With DFT (r2SCAN), we obtain for ZnIr2Fe (No. 123) a rigidity modulus of 108 GPa, an elastic modulus of 282 GPa, a ν of 0.31, a density ρ of 15.5 g/cm3, a B of 247 GPa and a universal elastic anisotropy (AU) of 0.71.

With r2SCAN+rVV10, we obtain for AgRb2AsS4 (No. 70) a hole effective mass along a of 0.93 m_0, a hole effective mass along b of 3.4 m_0 and a hole effective mass along c of 8.2 m_0.

With DFT (r2SCAN), we obtain for Ni2DyGe2 (No. 139) a V/N of 15.8 A^3/atom.

With r2SCAN+rVV10, we obtain for Ga2CuSe3Br (No. 8) a conduction-band density-of-states effective mass of 0.20 m_0, an effective density of states in the conduction band at 300 K of 2.3e+18 cm⁻³, an energy offset of the second conduction band from the first of 0.44 eV, a hole effective mass mh* of 0.78 m_0, a density of states effective mass of holes of 2.3 m_0 and a Nv at 300 K of 8.8e+19 cm⁻³.